clean W(110) surface, reaction Hf(NMe2)4 → Hf(NMe2)3* + NMe2* (Hf(NMe2)4 = tetrakis(dimethylamido)hafnium) at a full inhibitor layer of butyl(dimethylamino)dimethylsilane (bound by SiMe2(nBu)(NMe2) → SiC8H20N* + ½ H2; 2.0 per nm²), lateral cell area: 1.48 nm² by r²SCAN+rVV10 (remark: not checked against measurements; a product has no bond to the surface, and might desorb) → E(adsorbed products) − E(separated reactants) 0.74 eV
reaction Ta(N(CH3)2)3* → Ta(N(CH3)2)2* + N(CH3)2* on N-terminated ε-TaN(10-11) by optB88-vdW//rev-vdW-DF2 (remark: this method puts whole depositions too far uphill) → reaction energy with each species adsorbed separately -0.43 eV
the reaction CH3C(O)O* + O* → CH2C(O)O* + OH* on Ni(111) by optB88-vdW//rev-vdW-DF2 (remark: not checked against measurements) → reaction energy with each species adsorbed separately 0.88 eV
cyclo[CCHCHCHCH]_ad → CHCHCHCCH_ad on the (10-11) surface of Ru by r²SCAN+rVV10//rev-vdW-DF2 (remark: not checked against measurements) → reaction energy with each species adsorbed separately -0.54 eV
NHCHCHNH* → NHCHCHN* + H* on Al/Ni-terminated NiAl(110) by RPBE//rev-vdW-DF2 (remark: not checked against measurements) → reaction energy with each species adsorbed separately -0.48 eV
elementary step cyclo[C(CCH)CHCH(O)CHCHCH]* + O* -> cyclo[C(CC)CHCH(O)CHCHCH]* + OH* on the Mo(111) surface by rev-vdW-DF2 (remark: not checked against measurements) → reaction energy with each species adsorbed separately 0.07 eV
CHCCHC* dissociation into CHCCH* and C* on Ir(111) by optB88-vdW//rev-vdW-DF2 (remark: not checked against measurements) → reaction energy with each species adsorbed separately 0.16 eV
decomposition of adsorbed SiH2OH to adsorbed SiHOH and adsorbed H on the silicon-terminated (10-11) face of hexagonal MoSi2 by rev-vdW-DF2 (remark: not checked against measurements; the surface itself rearranges) → reaction energy with each species adsorbed separately -0.40 eV
loss of one O atom from adsorbed NC(O)O to the Cu(111) surface, leaving NCO* and O* by RPBE//rev-vdW-DF2 (remark: not checked against measurements) → reaction energy with each species adsorbed separately -0.81 eV
reaction cyclo[CH2CH2CH2CH2CH]* → cyclo[CH2CH2CH2CHCH]* + H* on Si-terminated HfSi(210) (axes b < c < a) by RPBE//rev-vdW-DF2 (remark: not checked against measurements) → reaction energy with each species adsorbed separately 0.01 eV
hydroxylated monoclinic ZrO2(-111) with 4.5 bridging OH nm⁻², reaction O-H* + HfCl4 → O-HfCl3* + HCl at a full inhibitor layer of butanethiol (bound by BuSH + OH* → C4H9S* + H2O; 3.0 per nm²), lateral cell area: 1.33 nm² by r²SCAN+rVV10 (remark: not checked against measurements) → reaction energy between isolated reactants and isolated products -1.02 eV
the reaction Al(C2H5)2(Cp)* → Al(C2H5)(Cp)* + C2H5* on Al/Rh-terminated RhAl(110) by r²SCAN+rVV10//rev-vdW-DF2 (remark: this method puts whole depositions too far uphill) → reaction energy with each species adsorbed separately -0.06 eV
SiHOH(a) → OH(a) + SiH(a) at the Si-terminated WSi2(112) surface, tetragonal polymorph by optB88-vdW//rev-vdW-DF2 (remark: not checked against measurements) → reaction energy with each species adsorbed separately -0.29 eV
reaction Ti(CH3CH(CH3)O)* → Ti(CH3C(CH3)O)* + H* on N/Ti-terminated TiN(100) by optB88-vdW//rev-vdW-DF2 (remark: this method puts whole depositions too far uphill) → reaction energy with each species adsorbed separately 0.90 eV
otherwise H-passivated Ge(001)-2×1 surface, reaction Cl* + H* → HCl(g) (recombinative desorption) at the two atoms of one dimer (Ge-Cl and Ge-H), 2.56 nm² slab cell by HSE06-D3(BJ)//r²SCAN+rVV10 with a ωB97M-V cluster correction (remark: not checked against measurements) → energy of reaction to the separated products 2.16 eV
(101) face of α-cristobalite (SiO2) bearing 4.9 single silanol groups per square nanometer, reaction O-H* + Ru(EtCp)2 → O-Ru(EtCp)* + EtCpH (Ru(EtCp)2 = bis(ethylcyclopentadienyl)ruthenium) at a full inhibitor layer of (dimethylamino)trimethylsilane (bound by SiMe3(NMe2) + H* → SiC3H9* + C2H7N; 2.5 per nm²), lateral cell area: 1.63 nm² by HSE06-D3(BJ)//r²SCAN+rVV10 (remark: not checked against measurements) → E(adsorbed products) − E(separated reactants) 2.74 eV, reaction energy between isolated reactants and isolated products 2.44 eV
reaction IrF6* + Si* → IrF5* + SiF* on Si-terminated IrSi(011) (axes b < a < c) by r²SCAN+rVV10//rev-vdW-DF2 (remark: this method puts whole depositions too far uphill) → reaction energy with each species adsorbed separately -2.68 eV
bare Pt(111), reaction Si(nPr)(OMe)3 → Si(nPr)(OMe)2* + OMe* (Si(nPr)(OMe)3 = trimethoxy(propyl)silane), 1.07 nm² cell by RPBE//r²SCAN+rVV10 (remark: not checked against measurements; its electronic state is in doubt) → E(adsorbed products) − E(separated reactants) 1.96 eV
beta-Si3N4 (0001) with 6.0 OH and 6.0 NH groups per nm², reaction O-H* + HfCl4 → O-HfCl3* + HCl at a full inhibitor layer of (dimethylamino)trimethylsilane (bound by SiMe3(NMe2) + H* → SiC3H9* + C2H7N; 2.0 per nm²), less one molecule per cell,, lateral cell area: 1.50 nm² by optB88-vdW//r²SCAN+rVV10 (remark: not checked against measurements; the slab has a lower form) → reaction energy between isolated reactants and isolated products -0.41 eV
2×1-reconstructed Si(100) with both atoms of each dimer terminated by one H apiece, reaction HfI4 → HfI3* + I* (opening one of the surface's Si-Si bonds), lateral cell area: 1.18 nm² by optB88-vdW//r²SCAN+rVV10 (remark: not checked against measurements) → E(adsorbed products) − E(separated reactants) 1.53 eV
loss of one H atom from adsorbed H2O2 to the Rh(111) surface, leaving OOH* and H* by r²SCAN+rVV10//rev-vdW-DF2 (remark: not checked against measurements; a bond is so stretched that an adsorbate may be little more than its pieces; the slab's lower magnetic state isn't used) → reaction energy with each species adsorbed separately -0.25 eV
CH3NH(ads) → CH3N(ads) + H(ads) on Si-terminated NiSi2(111) by r²SCAN+rVV10//rev-vdW-DF2 (remark: not checked against measurements) → reaction energy with each species adsorbed separately 1.14 eV
the reaction SiI3N(C(CH3)(NCH3))(CH3)* → Me-amd* + SiI3* on Ni-terminated δ-Ni2Si(100) (axes b < a < c), Me-amd: N,N'-dimethylacetamidinate by r²SCAN+rVV10//rev-vdW-DF2 (remark: not checked against measurements; a lower, chelated state may have been missed) → reaction energy with each species adsorbed separately -1.92 eV
the reaction CH3C(C)CH2* → CH2CC* + CH3* on Mo/N-terminated β-Mo2N(001) by rev-vdW-DF2 (remark: not checked against measurements; the program warned about an electronic state) → reaction energy with each species adsorbed separately 0.01 eV
otherwise H-covered 4H-SiC(0001) with bilayer steps, reaction CH3* + H* → CH4(g) (recombinative desorption) at two neighbouring atoms of a step's edge (C-CH3 and C-H), 2.62 nm² cell by rev-vdW-DF2//r²SCAN+rVV10 (remark: not checked against measurements; its electronic state is in doubt) → ΔE_rxn (adsorbed products, before desorption) 2.96 eV, desorption energy of the gaseous product 0.14 eV
amorphous Al2O3, reaction Al-O + HBr → Al-Br + H-O of one molecule with one Al-O bond, at one 1.91 Å bond picked as typical, with the attacked Al bonded to 5 O, and the leaving O to 4 Al at angles of 91°, 92° and 156° to the bond by rev-vdW-DF2 on r²SCAN+rVV10 geometries (remark: the same calculation in r2SCAN+rVV10 missed its lab check on reaction energies; a learned potential made the glass; other bonds change too; the search is unsure in glasses with a metal; the molecule falls apart with no barrier; the attacked bond doesn't fully break) → reaction energy ΔE referenced to the isolated molecule and the bare glass, negative if favorable 3.28 eV
otherwise hydrogen-passivated GaN(0001) with an in-plane strain of −3.0%, reaction NH2* + H* → NH3(g) (recombinative desorption) at two neighbouring top atoms (Ga-NH2 and Ga-H), fractional H surface coverage 0.75, slab supercell with 0.99 nm² surface area per side by RPBE//r²SCAN+rVV10 (remark: not checked against measurements; the surface rearranged as it relaxed) → energy of reaction to the separated products 2.13 eV, ΔE_rxn (adsorbed products, before desorption) 1.06 eV, desorption energy of the gaseous product 1.06 eV
elementary step Al(CH3)2Cl* + TiF4* → Al(CH3)2ClF* + TiF3* on the Al-terminated (110) surface of γ-TiAl by optB88-vdW//rev-vdW-DF2 (remark: this method puts whole depositions too far uphill) → reaction energy with each species adsorbed separately 0.35 eV
clean silicon (001) 2×1 surface with one gallium atom just beneath the site, reaction AsH3(g) → AsH2* + H* (dissociative adsorption) at the two atoms of one dimer (bare Si and bare Si), 2.36 nm² slab cell by HSE06-D3(BJ)//r²SCAN+rVV10 (remark: not checked against measurements) → reaction energy ΔE, separated reactants → product -2.52 eV
amorphous Ta2O5 with 4.7 OH per nm², reaction O-H* + HfCl4 → O-HfCl3* + HCl at a full inhibitor layer of bis(dimethylamino)dimethylsilane (bound by SiMe2(NMe2)2 + H* → SiC4H12N* + C2H7N; 3.1 per nm²), 1.27 nm² cell by r²SCAN+rVV10 (remark: not checked against measurements; one patch of a glass that a learned potential made; the separated products may be too high; the slab has a lower form) → reaction energy between isolated reactants and isolated products 0.80 eV
fluorinated (-111) surface of monoclinic HfO2 with 18.3 F atoms per nm², ligand transfer F* + AlCl(CH3)2 → CH3* + AlFCl(CH3), which hands CH3 to a top Hf atom (originally bonded to 5 F and 3 O; already with 2 CH3 in place of as many F), lateral cell area of 1.31 nm² by r²SCAN+rVV10 (remark: not checked against measurements; a surface atom is also pulled from its site; the starting surface has a lower form; the surface is metastable, as it has a lower form) → ΔE (separated reactants → separated products) 1.20 eV, ΔE_rxn (separated reactants → adsorbed products, before desorption) -1.10 eV, product desorption energy 2.29 eV
reaction Ni(Me-amd)* → Ni(CH3NC(CH3)NCH2)* + H* on Ni/Si-terminated NiSi(111), Me-amd: N,N'-dimethylacetamidinate by optB88-vdW//rev-vdW-DF2 (remark: this method puts whole depositions too far uphill) → reaction energy with each species adsorbed separately -0.41 eV